Q: What does LAK on r2SCAN geometries give for an In atom (bonded to 5 O at 2.09 to 2.16 Å) in a-In2O3 (defect-free, melt-quenched sample 3) (remark: such values missed their lab check, which had only other elements; a learned potential made the glass; the sign means little, as η is near 1)?
A: The quadrupole coupling C_Q of ¹¹⁵In is -184 MHz.

Task: estimate the LAK on r2SCAN geometries result for an In atom (bonded to 5 O at 2.08 to 2.41 Å) in low-density a-InGaZnO4 (ρ = 4.75 g/cm³) (defect-free, melt-quenched sample 8) (remark: such values missed their lab check, which had only other elements; a learned potential made the glass).
Answer: quadrupole coupling C_Q of ¹¹⁵In -157 MHz

Q: What does r2SCAN give for an In atom (bonded to 5 O; 2.83 Å from the defect) at interstitial H (charge +1; as a hydroxyl; nearest metals In at 2.6 Å, In at 2.7 Å, Ga at 2.8 Å, In at 2.8 Å and Ga at 2.9 Å) in a-InGaO (In:Ga = 1:1) (remark: such values missed their lab check, which had only other elements; a learned potential made the glass)?
A: The quadrupole coupling C_Q of ¹¹⁵In is 288 MHz and the field-gradient asymmetry η is 0.20.

Task: estimate the r2SCAN result for an In atom (with a share of the trapped electrons; neighbours O at 2.09, 2.20, 2.21 and 2.30 Å; nearest metal In at 2.90 Å; 2.8 Å from the defect) at an O vacancy holding one H (charge -1; as H on metal; the missing O was bonded to 3 In and 1 Zn; nearest metals Zn at 1.9 Å, In at 2.2 Å, In at 2.2 Å, In at 2.8 Å and Zn at 3.5 Å) in amorphous In-Ga-Zn oxide (In:Ga:Zn = 2:1:1) (remark: such values missed their lab check, which had only other elements; a learned potential made the glass; it may ionize in a larger cell; metals trap two of the electrons, and in HSE06 such forms are almost never as stable as charge +1).
Answer: quadrupole coupling C_Q of ¹¹⁵In 368 MHz and field-gradient asymmetry η 0.18

Task: estimate the LAK on r2SCAN geometries result for an In atom (bonded to 5 O; 3.00 Å from the defect) at interstitial H (charge -1; as a hydroxyl; nearest metals Ga at 2.4 Å, Zn at 2.6 Å, In at 3.0 Å, Ga at 3.1 Å and Zn at 3.3 Å) in amorphous In-Ga-Zn-O (In:Ga:Zn = 1:3:2) (remark: such values missed their lab check, which had only other elements; a learned potential made the glass; metals trap two of the electrons, and in HSE06 such forms are almost never as stable as charge +1; includes a lasting rearrangement of the glass).
Answer: quadrupole coupling C_Q of ¹¹⁵In -343 MHz

Q: What does HSE06 on r2SCAN geometries give for an In atom (bonded to 6 O; 2.70 Å from the defect) at interstitial H (charge +1; as a hydroxyl; nearest metals In at 2.5 Å, In at 2.7 Å, In at 2.7 Å, In at 2.7 Å and Zn at 2.7 Å) in amorphous In-Ga-Zn-O (In:Ga:Zn = 2:2:1) (remark: such values missed their lab check, which had only other elements; a learned potential made the glass; includes a lasting rearrangement of the glass)?
A: The quadrupole coupling C_Q of ¹¹⁵In is -162 MHz.

Task: estimate the LAK on r2SCAN geometries result for an In atom (bonded to 6 O; 3.82 Å from the defect) at interstitial H (charge -1; as H on metal; nearest metals Zn at 1.8 Å, In at 1.8 Å, Zn at 3.0 Å, Ga at 3.0 Å and In at 3.0 Å) in amorphous In-Ga-Zn-O (In:Ga:Zn = 2:1:2) (remark: such values missed their lab check, which had only other elements; a learned potential made the glass; usually not the lowest form at this charge; includes a lasting rearrangement of the glass).
Answer: quadrupole coupling C_Q of ¹¹⁵In 183 MHz

Task: estimate the r2SCAN result for an In atom (bonded to 5 O; to 6 O without the defect; 2.48 Å from the defect) at an O vacancy holding one H (charge +1; as H on metal; the missing O was bonded to 3 In and 1 Zn; nearest metals In at 1.9 Å, Zn at 2.0 Å, In at 2.5 Å, In at 3.1 Å and Zn at 3.5 Å) in amorphous In-Ga-Zn-O (In:Ga:Zn = 4:2:3) (remark: such values missed their lab check, which had only other elements; a learned potential made the glass).
Answer: quadrupole coupling C_Q of ¹¹⁵In 236 MHz and field-gradient asymmetry η 0.55